First-principles data

decomposition step of surface-bound cyclic C(CH2)CCCHCH(O) to cyclic C(CH)CCCHCH(O) plus adsorbed H on Ir(100) by r2SCAN+rVV10//rev-vdW-DF2 (remark: not checked against measurements) → reaction energy with each species adsorbed separately 0.14 eV
β-Si3N4(0001) with 6.0 NH2 and 6.0 NH per nm², reaction N-SiCl3* + NH2 → N-SiCl2(NH2)* + Cl (ligand's substitution by a radical; following N-H* + SiCl4 → N-SiCl3* + HCl; the grafted Si is bonded to one NH of the surface), 1.50 nm² cell by r2SCAN+rVV10 (remark: not checked against measurements) → E(separated products) − E(separated reactants) 0.16 eV, reaction energy at the most stable site found, from separated reactants to separated products 0.09 eV, pre-desorption reaction energy, from separated reactants to adsorbed products -1.25 eV, energy cost of desorbing the gaseous product from the surface 1.41 eV
the reaction AlH2(Cp)* → AlH2* + (Cp)* on Al-terminated Ni2Al3(10-11) by r2SCAN+rVV10//rev-vdW-DF2 (remark: this method puts whole depositions too far uphill; an adsorbate's ring lies on the surface, and has nearly left its metal) → reaction energy with each species adsorbed separately -0.31 eV
five-coordinate site of α-AlF3(01-12), ligand transfer F* + SiCl4 → Cl* + SiFCl3, which hands Cl to a top Al atom (originally bonded to 5 F), lateral cell area of 1.92 nm² by ωB97M-V//r2SCAN+rVV10 (remark: not checked against measurements; the ligand ends on another atom) → ΔE (most strongly bound state found → separated products) 1.15 eV
CH3N(C)CH(O)CHN(C)CH3(a) → CH3N(C)CHCHO(a) + CH3NC(a) on the cobalt (0001) surface by r2SCAN+rVV10//rev-vdW-DF2 (remark: not checked against measurements) → reaction energy with each species adsorbed separately -0.47 eV
reaction SiO* → O* + Si* on Si-terminated tetragonal MoSi2(112) precovered with 14.5 O per nm², simulation cell of 1.24 nm² in the surface plane by optB88-vdW//rev-vdW-DF2 (remark: not checked against measurements; the surface itself rearranges; the layer rearranges into a higher form than its reference, and a lower one may exist; the layer has a lower arrangement that the search missed; may include a further rebuilding of the surface) → reaction energy with each species adsorbed separately 0.27 eV
the reaction iPr-dad* → CH3CH(CH3)NCHCHNC(CH3)CH3* + H* on Ni/Si-terminated NiSi(010) (axes b < a < c), iPr-dad: 1,4-diisopropyl-1,4-diazabutadiene by RPBE//rev-vdW-DF2 (remark: not checked against measurements; may include a sideways shift of the top layer, which this method favours) → reaction energy with each species adsorbed separately 0.30 eV
cyclo[C(CH3)(SiI3)CHCHCHCH](ads) → MeCp(ads) + SiI3(ads) on ZrSi2(021) with Si termination (c < a < b setting) by rev-vdW-DF2 (remark: not checked against measurements) → reaction energy with each species adsorbed separately -1.31 eV
Si(100)-(2×1), with one Cl on each dimer atom, etch step (*O)(*Si)(*SiCl)SiCl + Cl2(g) → (*O)(*SiCl)SiCl2 + *SiCl (Cl2 breaking the Si-Si back bond; O inserted in one of its back bonds), 1.18 nm² cell by RPBE//r2SCAN+rVV10 (remark: not checked against measurements) → relative energy of the product (separated reactants = 0) -0.98 eV
CH3OH* dissociation to CH3O* + H* on O/Ru(0001) with 5.9 O atoms/nm², simulation cell of 1.02 nm² in the surface plane by r2SCAN+rVV10//rev-vdW-DF2 (remark: not checked against measurements) → reaction energy with each species adsorbed separately 0.15 eV
C–N bond scission of adsorbed CN to C* and N* on Rh(100) by optB88-vdW//rev-vdW-DF2 (remark: not checked against measurements) → reaction energy with each species adsorbed separately -0.42 eV
amorphous La2Si2O7, reaction La-O + HCl → La-Cl + H-O of one molecule with one La-O bond, lowest found in a search over such bonds by PBE0-D3(BJ) on r2SCAN+rVV10 geometries (remark: the same calculation in r2SCAN+rVV10 missed its lab check on reaction energies; a learned potential made the glass; the search is unsure in glasses with a metal; the attacked bond doesn't fully break) → product-state energy with the free molecule plus empty glass as the zero of energy (negative = more stable) -1.93 eV
Si0.5Ge0.5(001)-(2×1) at the Si in-plane lattice parameter (ε = −2.0%), otherwise clean, reaction SiH2Cl* → SiH2* + Cl* (decomposition of an adsorbed fragment; the group's Cl moves to a surface Si atom that is three or more bonds from its site, and its Si atom bonds to a surface Si atom that is two bonds from its site) at the two atoms of one dimer (Si-SiH2Cl and Si-Cl), 2.36 nm² slab cell by rev-vdW-DF2//r2SCAN+rVV10 (remark: not checked against measurements; a state with two lone dangling bonds may have a lower, spin-polarized form; one random arrangement of the alloy; the reference surface relaxed to a lower form) → reaction energy -0.29 eV
C2H2* → CHC* + H* step on a η2-CuAl(001) slab with Al/Cu termination, Miller indices referred to axes b < c < a by optB88-vdW//rev-vdW-DF2 (remark: not checked against measurements) → reaction energy with each species adsorbed separately 0.89 eV
the reaction Al(C2H5)3Cl* + ZrCl3* → Al(C2H5)2Cl* + Zr(C2H5)Cl3* on Al-terminated D023-ZrAl3(110) by RPBE//rev-vdW-DF2 (remark: this method puts whole depositions too far uphill) → reaction energy with each species adsorbed separately -0.53 eV
Ta(CH3)2(ads) → Ta(CH2)(CH3)(ads) + H(ads) on ε-TaN(10-11) (N termination) by optB88-vdW//rev-vdW-DF2 (remark: this method puts whole depositions too far uphill) → reaction energy with each species adsorbed separately -0.67 eV
the reaction RuF5* → RuF4* + F* on Al-terminated RuAl(100) precovered with 11.2 F per nm², 1.07 nm² cell by r2SCAN+rVV10//rev-vdW-DF2 (remark: this method puts whole depositions too far uphill; the surface itself rearranges; the layer rearranges into a higher form than its reference, and a lower one may exist) → reaction energy with each species adsorbed separately -1.37 eV
reaction Ni(PF3)* → Ni* + PF3* on Ni-terminated δ-Ni2Si(100) (axes b < a < c) precovered with 15.3 Si per nm², simulation cell of 1.05 nm² in the surface plane by r2SCAN+rVV10//rev-vdW-DF2 (remark: this method puts whole depositions too far uphill) → reaction energy with each species adsorbed separately 1.00 eV
α-cristobalite SiO2(101) with 4.9 single silanols per nm², reaction O-SiH2I* + OH → O-SiHI* + H2O (hydrogen abstraction by a radical; following O-H* + SiH2I2 → O-SiH2I* + HI; the grafted Si is bonded to one O of the surface), 1.63 nm² cell by HSE06-D3(BJ)//r2SCAN+rVV10 with a ωB97M-V cluster correction (remark: not checked against measurements) → net energy change from isolated reactants to isolated products -1.23 eV, pre-desorption reaction energy E_rxn (vs. separated reactants) -1.73 eV, ΔE for desorption of the volatile product 0.50 eV
AlH(CH3)2_ad → AlH(CH3)_ad + CH3_ad on Cl-precovered Al3Ti(110) (Al-term., 10.0 Cl_ad/nm²), simulation cell of 1.4 nm² in the surface plane by RPBE//rev-vdW-DF2 (remark: this method puts whole depositions too far uphill; the surface itself rearranges; an adsorbed state may be short-lived; the layer rearranges into a lower form than its reference; the layer has a lower arrangement that the search missed; may include a further rebuilding of the surface) → reaction energy with each species adsorbed separately 0.98 eV
HfF4 surface with (100) orientation, ligand transfer F* + Al(CH3)3 → CH3* + AlF(CH3)2, which hands CH3 to a top Hf atom (originally bonded to 6 F; already with 1 CH3 in place of as many F), lateral cell area of 1.52 nm² by HSE06-D3(BJ)//r2SCAN+rVV10 (remark: not checked against measurements; the product has a lower form) → energy of reaction between the separated reactants and the separated products 0.79 eV, desorption energy of the gaseous reaction product 2.03 eV
the reaction SiI3OC(CH3)(CHC(CH3)(O))* → acac* + SiI3* on Co/Si-terminated CoSi2(110), acac: acetylacetonate by r2SCAN+rVV10//rev-vdW-DF2 (remark: not checked against measurements; a lower, chelated state may have been missed) → reaction energy with each species adsorbed separately -1.03 eV
the reaction SiHF* → SiH* + F* on Pt(111) by r2SCAN+rVV10//rev-vdW-DF2 (remark: not checked against measurements) → reaction energy with each species adsorbed separately 1.51 eV
reaction Al(C2H5)* + H* → Al* + C2H6* on Al/Cu-terminated θ-CuAl2(101) by optB88-vdW//rev-vdW-DF2 (remark: this method puts whole depositions too far uphill) → reaction energy with each species adsorbed separately -0.13 eV
the reaction Ti(CH3)2Cp2* + H* → Ti(CH3)Cp2* + CH4* on Si/Ti-terminated C54-TiSi2(131) (axes a < b < c) by rev-vdW-DF2 (remark: this method puts whole depositions too far uphill; an adsorbate's ring lies on the surface, and has nearly left its metal) → reaction energy with each species adsorbed separately -1.56 eV
non-crystalline GeSe2, reaction Ge-Se + HF → Ge-F + H-Se of one molecule with one Ge-Se bond, scission of a representative 2.38 Å bond, with 4 Se around the attacked germanium and 2 Ge subtending 80° at the leaving selenium by PBE0-D3(BJ) on r2SCAN+rVV10 geometries (remark: the same calculation in r2SCAN+rVV10 missed its lab check on reaction energies; a learned potential made the glass) → product-state energy with the free molecule plus empty glass as the zero of energy (negative = more stable) 0.40 eV
the reaction TiI* + H* → Ti* + HI* on Si/Ti-terminated Ti5Si3(0001) by rev-vdW-DF2 (remark: this method puts whole depositions too far uphill; the program warned about an electronic state) → reaction energy with each species adsorbed separately 3.03 eV
amorphous GeSe, reaction Ge-Ge + HF → Ge-F + H-Ge of one molecule with one Ge-Ge bond, at one 2.5 Å bond picked for a low product, with the attacked Ge bonded to 3 Se and 1 Ge, and the leaving Ge to 4 Ge at angles of 82°, 107° and 112° to the bond by rev-vdW-DF2 on r2SCAN+rVV10 geometries (remark: the same calculation in r2SCAN+rVV10 missed its lab check on reaction energies; a learned potential made the glass) → product-state energy with the free molecule plus empty glass as the zero of energy (negative = more stable) 0.03 eV
the reaction AlH(CH3)2* → AlH(CH3)* + CH3* on Al/Ni-terminated NiAl(110) precovered with 3.0 Me-amd per nm², 1.64 nm² cell, Me-amd: N,N'-dimethylacetamidinate by rev-vdW-DF2 (remark: this method puts whole depositions too far uphill) → reaction energy with each species adsorbed separately -0.40 eV
clean (110) face of SnO2 in the tetragonal rutile structure, etch step *OH + *OH → *O + H2O(g) (H2O forming from OH and a neighbouring OH; once the site has reacted with 2 HCl), periodic slab with a lateral area of 1.29 nm² by r2SCAN+rVV10 (remark: not checked against measurements; other bonds change too; sensitive to the slab's thickness; the initial surface may have a lower form) → reaction energy (to the separated products, at the best site found) 2.49 eV
otherwise H-terminated AlN(0001), reaction AlCH3(g) + NH2* → NH(AlH(CH3))* (insertion in a surface bond) at a surface Al atom, θ(H) = 3/4, H adsorbed on a neighbouring Al atom, in-plane cell area 1.00 nm² by HSE06-D3(BJ)//r2SCAN+rVV10 (remark: not checked against measurements; the surface rearranged as it relaxed) → product energy referenced to the separated reactants -3.60 eV
reaction H2* → 2 H* on Al-terminated γ-TiAl(110) precovered with 4.4 N(CH3)2 per nm², simulation cell of 1.37 nm² in the surface plane by rev-vdW-DF2 (remark: not checked against measurements) → reaction energy with each species adsorbed separately -1.54 eV